Computed values

With r2SCAN, we obtain for RhAl (Pm-3m) a mean Bader charge of Rh of -2.14 e and a mean Bader charge of Al of 2.14 e.